Simulation summary

Task: estimate the PBE+D3(BJ) result for a Pb-for-Bi substitution (PbBi) (site 3 of 4) in Bi4I3Br [Cm, no. 8] (1 in 12) (remark: doubtful).
Answer: net spin moment of the cell 0.498 μB and largest spin moment on one atom 0.108 μB

Q: What does WC give for a neutral Br vacancy (next to 1 Li) in Cs4LiFeBr8 [P4/mmm] (28-atom cell) (remark: doubtful: the moment doesn't fit the electron count, so bands are partly filled on this k-mesh)?
A: The net spin moment of the cell is 8.124 μB and the largest spin moment on one atom is 3.511 μB.

Q: What does r2SCAN+rVV10 give for a neutral Na monovacancy (VNa) in Na2ThF6 [P-62m, no. 189] (27-atom cell)?
A: The net spin moment of the cell is 1 μB and the largest spin moment on one atom is 0.099 μB.

Task: estimate the HSE06 result for a neutral Ge monovacancy (VGe) in GeSi3 [P3m1, no. 156] (36-atom cell).
Answer: net spin moment of the cell 0.000 μB and largest spin moment on one atom 0.000 μB